Computed values

crystal; space group; case; theory; remark; surface energy σ [J m⁻²]
(010)-oriented Ir2Sn3 surface; #15; t_film = 6.0 Å; PET-OMAD-S (machine-learned potential); -; 1.05
(100)-oriented HfMn2P2 surface; #139; t_film = 5.7 Å; DFT-PBEsol; -; 2.70
(100)-oriented IrAu2Zn5 surface; #139; t_film = 8.0 Å; DFT-PBEsol; doubtful: the cells may differ in a second way, such as a distortion that only some of them made, so their differences needn't come from the stated change; 1.25
(100)-oriented BaCa2Au2 surface; #139; t_film = 9.6 Å; r²SCAN+SOC; doubtful: it includes the strain energy of another functional's geometry; 0.53
(001)-oriented lithium hexafluorostannate surface; #136; t_film = 4.6 Å; MS-PBEl; doubtful: it includes the strain energy of another functional's geometry; 0.21
(110)-oriented Sr2PdAg surface; #123; t_film = 7.9 Å; HISS; doubtful: it includes the strain energy of another functional's geometry; 0.52
(100)-oriented Na3BrI2 surface; #71; t_film = 11.0 Å; MACE-MPA-0 (machine-learned potential); -; 0.23
(10-11)-oriented AuAg4 surface; #166; t_film = 9.9 Å; DFT-HSE06; doubtful: it includes the strain energy of another functional's geometry; 0.91
(110)-oriented Nb2RhCo surface; #123; t_film = 7.9 Å; r²SCAN+rVV10; -; 2.83
(100)-oriented WNi3 surface; #139; t_film = 3.5 Å; DFT-r2SCAN; -; 2.93
UOs2; P63/mmc; (10-10) surface, 4.7 Å film; optPBE-vdW; doubtful: it includes the strain energy of another functional's geometry; 2.56
(110)-oriented In3Te surface; #123; t_film = 13.9 Å; BLYP; doubtful: it includes the strain energy of another functional's geometry; 0.04
(0001)-oriented IrZn2Ge surface; #194; t_film = 12.3 Å; HISS; doubtful: it includes the strain energy of another functional's geometry; 1.18
CuCoS2; R-3m; (11-20) surface, 14.9 Å film; TM; doubtful: it includes the strain energy of another functional's geometry; 0.91
(11-20)-oriented ordered TaW0.5Mo0.5C2 surface; #156; t_film = 7.4 Å; SG4; doubtful: it includes the strain energy of another functional's geometry; 3.42
(110)-oriented half-Heusler HfRhAs surface; #216; t_film = 8.5 Å; DFT (LDA); doubtful: it includes the strain energy of another functional's geometry; 2.04
(100)-oriented tungsten diphosphide surface; #36; t_film = 7.9 Å; DFT-HSE06; doubtful: it includes the strain energy of another functional's geometry; 2.77
(10-10)-oriented ScHfP2 surface; #166; t_film = 10.6 Å; r²SCAN+SOC; doubtful: it includes the strain energy of another functional's geometry; 2.11
CeCoC2; Cc; (010) surface, 10.4 Å film; r²SCAN+rVV10; doubtful: it includes the strain energy of another functional's geometry; 1.71
(101)-oriented Sc5Zn4Al surface; #123; t_film = 13.0 Å; DFT-PBEsol; -; 1.68
(100)-oriented ZrRuAl surface; #63; t_film = 8.2 Å; PET-MAD-S 1.6 (machine-learned potential); -; 2.20
(010)-oriented YCuSTe surface; #14; t_film = 11.0 Å; DFT-PBEsol; -; 0.87
Cu7In6; R-3m; (10-11) surface, 4.4 Å film; PET-MAD-S 1.6 (machine-learned potential); -; 0.84
(100)-oriented PuIr2Si2 surface; #129; t_film = 6.1 Å; DFT-r2SCAN; not the ground state; 1.74